With r2SCAN meta-GGA, we obtain for YScCu in Pnma a ratio of absorption cross-section to particle volume for a small sphere suspended in water at wavelengths of 400 to 700 nm of 21 μm²/μm³ and a ratio of absorption cross-section to particle volume for a small sphere suspended in water at wavelengths of 700 to 1350 nm of 5.4 μm²/μm³.
Calculations on hexagonal Ti3Ni2IrGa3 in P-62m, hexagonal with r2SCAN meta-GGA yield a ratio of absorption cross-section to particle volume for a small sphere suspended in water at wavelengths of 400 to 700 nm of 10 μm²/μm³ and a ratio of absorption cross-section to particle volume for a small sphere suspended in water at wavelengths of 700 to 1350 nm of 3.7 μm²/μm³.
Calculations on monoclinic Y4Mg3Rh2 in P2/m, monoclinic with r2SCAN meta-GGA yield a ratio of absorption cross-section to particle volume for a small sphere suspended in water at wavelengths of 400 to 700 nm of 23 μm²/μm³ and a ratio of absorption cross-section to particle volume for a small sphere suspended in water at wavelengths of 700 to 1350 nm of 6.1 μm²/μm³.
Calculations on orthorhombic V12Rh3Si in Pmmm, orthorhombic with r2SCAN meta-GGA yield a ratio of absorption cross-section to particle volume for a small sphere suspended in water at wavelengths of 400 to 700 nm of 10 μm²/μm³ and a ratio of absorption cross-section to particle volume for a small sphere suspended in water at wavelengths of 700 to 1350 nm of 2.7 μm²/μm³.
With r2SCAN meta-GGA, we obtain for Hf2TiNiRh2Al3 in Amm2 a ratio of absorption cross-section to particle volume for a small sphere suspended in water at wavelengths of 400 to 700 nm of 12 μm²/μm³ and a ratio of absorption cross-section to particle volume for a small sphere suspended in water at wavelengths of 700 to 1350 nm of 3.9 μm²/μm³.
With r2SCAN meta-GGA, we obtain for tetragonal TiNbAu4 in P4/mmm, tetragonal a ratio of absorption cross-section to particle volume for a small sphere suspended in water at wavelengths of 400 to 700 nm of 21 μm²/μm³ and a ratio of absorption cross-section to particle volume for a small sphere suspended in water at wavelengths of 700 to 1350 nm of 5.4 μm²/μm³.
Calculations on orthorhombic In5Bi3 in Cmmm, orthorhombic with r2SCAN+rVV10 yield a ratio of absorption cross-section to particle volume for a small sphere suspended in water at wavelengths of 400 to 700 nm of 6.1 μm²/μm³ and a ratio of absorption cross-section to particle volume for a small sphere suspended in water at wavelengths of 700 to 1350 nm of 1.5 μm²/μm³.
With r2SCAN+rVV10, we obtain for HgBiSb in P21/m a ratio of absorption cross-section to particle volume for a small sphere suspended in water at wavelengths of 400 to 700 nm of 7.5 μm²/μm³ and a ratio of absorption cross-section to particle volume for a small sphere suspended in water at wavelengths of 700 to 1350 nm of 2.1 μm²/μm³.
Calculations on cubic DyPo in Fm-3m, cubic with r2SCAN+rVV10 yield a ratio of absorption cross-section to particle volume for a small sphere suspended in water at wavelengths of 400 to 700 nm of 23 μm²/μm³ and a ratio of absorption cross-section to particle volume for a small sphere suspended in water at wavelengths of 700 to 1350 nm of 16 μm²/μm³.
Calculations on cubic LaYCuZn in F-43m, cubic with r2SCAN meta-GGA yield a ratio of absorption cross-section to particle volume for a small sphere suspended in water at wavelengths of 400 to 700 nm of 20 μm²/μm³ and a ratio of absorption cross-section to particle volume for a small sphere suspended in water at wavelengths of 700 to 1350 nm of 6.7 μm²/μm³.
With r2SCAN meta-GGA, we obtain for orthorhombic Sc2Ga2Al in Fdd2, orthorhombic a ratio of absorption cross-section to particle volume for a small sphere suspended in water at wavelengths of 400 to 700 nm of 18 μm²/μm³ and a ratio of absorption cross-section to particle volume for a small sphere suspended in water at wavelengths of 700 to 1350 nm of 5.0 μm²/μm³.
Calculations on orthorhombic Hf4BC2 in Cmcm, orthorhombic with r2SCAN meta-GGA yield a ratio of absorption cross-section to particle volume for a small sphere suspended in water at wavelengths of 400 to 700 nm of 16 μm²/μm³ and a ratio of absorption cross-section to particle volume for a small sphere suspended in water at wavelengths of 700 to 1350 nm of 7.0 μm²/μm³.